{"formula": "titanium disilicide", "sg": "Fddd", "case": "He at a vacancy trap on the Si sublattice, He coordinated by 1 Ti", "xc": "DFT (r2SCAN)", "partial charge on helium from Bader analysis [e]": -0.10, "V_Bader(He) [Å3]": 5.4}
{"formula": "amorphous Al2O3 surface with OH at an areal density of 7.2 nm⁻²", "case": "Cl atom (bonded to Si) of intact adsorbed Si(nPr)Cl3, surface concentration Γ = 0.90 nm⁻²", "xc": "r2SCAN+rVV10", "remark": "one small patch, and a learned potential made the glass; the surface is metastable, as it has a lower form; at best metastable, as a reacted form is lower; a bond of the surface opens", "length of the Cl–Si bond [Å]": 2.08, "vertical offset Δz from the highest non-H atom of the pre-adsorption surface [Å]": 0.8}
{"formula": "La in place of Hf at the 180° domain wall on (010) in polar orthorhombic (Pca21) Hf0.5Zr0.5O2", "case": "with the tetragonal pattern reversed and the polar layers in register, which is locally Pbca, cations ordered in planes that alternate along c, at +1% biaxial strain across the polar axis, charge -1, defect at (0, 0, 0) of the non-polar parent's cell, one defect per 53 Å² of wall, wall moving with oxygen crossing the cation plane", "xc": "LDA on r2SCAN+rVV10 geometries", "remark": "not checked against measurements", "barrier to domain-wall motion in the defect-free reference, same wall area [eV]": 0.783}
{"formula": "the gas-phase reaction LaCp2(SiMe3) → LaCp2 + SiMe3", "xc": "PBE0-D3(BJ)", "remark": "not checked against measurements", "ΔH_diss(298 K) of the bond [kJ/mol]": 218.5, "reaction entropy change at 298 K, 1 bar [J/(mol K)]": 166}
{"formula": "gas-phase bond fission of MoOS yielding MoS + O", "xc": "r2SCAN-D4//ωB97X-D3(BJ)", "remark": "not checked against measurements", "BDE at 0 K [eV]": 6.43}
{"formula": "a-HfO2 slab with 6.7 surface OH per nm²", "case": "methylsilane adsorbed, in-plane cell area 1.19 nm²", "xc": "transition-state theory on HSE06-D3(BJ)//r2SCAN+rVV10", "remark": "not checked against measurements; one patch of a glass that a learned potential made", "Arrhenius activation energy Ea,des for desorption of the intact molecule, T = 250 °C [eV]": 0.62, "log10(k_des/s⁻¹) for molecular desorption at 150 °C": 8.1, "log10(k_des/s⁻¹) for molecular desorption at 250 °C": 9.6, "log10(k_des/s⁻¹) for molecular desorption at 350 °C": 10.5, "log10(k_des/s⁻¹) for molecular desorption at 450 °C": 11.2}
{"formula": "amorphous SiO2 with 4.1 F atoms/nm²", "case": "O atom (in C3H6O; bonded to C, and to Si of the surface) of reacted acetone (inserted into a surface Si-O bond), surface concentration Γ = 0.69 nm⁻²", "xc": "r2SCAN ΔSCF on r2SCAN+rVV10 geometries", "remark": "not checked against measurements; one small patch, and a learned potential made the glass; the surface is metastable, as it has a lower form; other products may be lower", "core-level O 1s binding-energy shift (relative to O bonded to C in gaseous acetone) [eV]": 0.47, "initial-state part of the O 1s shift (relative to O bonded to C in gaseous acetone) [eV]": 1.55, "final-state (screening) part of the O 1s shift (relative to O bonded to C in gaseous acetone) [eV]": -1.08}
{"formula": "gas-phase oxygen transfer MoCp2 + N2O → MoOCp2 + N2", "xc": "r2SCAN-D4//ωB97X-D3(BJ)", "remark": "the same calculation in ωB97M-V missed its lab check on activation energies; spin-contaminated", "ΔH‡(298 K) relative to separated reactants on the singlet surface [kJ/mol]": -78.5}
{"formula": "electron attachment to an isolated TaCl3(OH) molecule with dissociation into neutral TaCl3 and the OH⁻ anion", "xc": "r2SCAN-D4//ωB97X-D3(BJ)", "remark": "not checked against measurements; a ground state's spin is unsure", "thermodynamic threshold energy at 0 K [eV]": 3.27}
{"formula": "ordered Ge0.25Si0.75", "sg": "P-4m2", "case": "Co incorporated on the Si sublattice, ordered alloy, 4-fold Si-coordinated 1c site, mean host bond length 2.36 Å", "xc": "hybrid DFT (HSE06)", "closest cobalt–silicon distance, charge state -2 [Å]": 2.31, "Co dopant offset from the lattice site at q = -2 [Å]": 0.01}
{"formula": "intermediate in the aqueous cleavage of the Si-F bond of SiH2(SiH3)-F (a cluster model of silicon after a halogen's etch) by OH⁻", "case": "3 further explicit waters, etchant at 1 mol/L, associative path; at this point: adduct", "xc": "B3LYP-D4/C-PCM", "Si–F_LG distance (LG: leaving group) [Å]": 1.868, "silicon–oxygen distance in the new bond [Å]": 1.808, "∠(new bond, bond to LG) [deg]": 175}
{"formula": "aqueous-phase complexation reaction TaO(OH)3(H2O)2 + HSO4⁻ + H⁺ ⇌ Ta(SO4)(OH)3(H2O)2 + H2O", "case": "ligand, in any protonation state: sulfate", "xc": "PBE0-D3(BJ)/SMD//B3LYP-D4 with no outer waters and a literature proton hydration energy", "remark": "not checked against measurements, and ωB97M-V/SMD's mean absolute error on binding constants is 8.1 log units", "common logarithm of the reaction equilibrium constant at 25 °C": 8.9}
{"formula": "hcp Ti(0001) / Si-terminated fluorite CoSi2(111) junction", "case": "stacking from bottom to top, 12:7 coincidence cell, strain ≤ 1.1%, close-packed rows rotated by 11° from one crystal to the next", "xc": "r2SCAN + Landauer transport", "remark": "this method missed its lab check on sharp joins of pure metals; an idealized interface; may not be converged", "spin-up areal resistance [fΩ m²]": 11.6, "spin-down resistance-area product [fΩ m²]": 6.61}
{"formula": "Lu adatom on Al/Lu-terminated C15 Al2Lu(110)", "case": "non-reconstructed surface, lowest-γ termination", "xc": "DFT (PBEsol)", "remark": "not checked against measurements; its lowest form is Lu on Al's site plus Al adatom; this ideal face wouldn't be stable in equilibrium", "effective formation energy, measured from the perfectly stoichiometric bulk crystal at 300 °C [eV]": 0.59}
{"formula": "SiH2OC(CH3)(CHC(CH3)(O)) adsorbed on Rh(211)", "xc": "rev-vdW-DF2", "remark": "some starts fell apart, so it may be short-lived", "q_Bader(ads) [e]": 0.07, "work function shift on adsorption at 1 adsorbate per 1.07 nm² [eV]": -0.37, "wavenumber of the stiffest harmonic adsorbate mode [cm-1]": 3039}
{"formula": "amorphous In-Ga-O with In:Ga = 1:1", "case": "mean spectrum of 8 random O atoms, defect-free quenched configuration #2, spectral broadening 1 eV, measured ZnO peak used as the energy calibration standard", "xc": "LAK with a full core hole on r2SCAN geometries", "remark": "not checked against measurements; a learned potential made the glass", "X-ray absorption cross-section σ at O K-edge peak 1 of 2 [Mb]": 0.88, "oxygen K-edge photoabsorption cross section at peak 2 of 2 [Mb]": 0.80}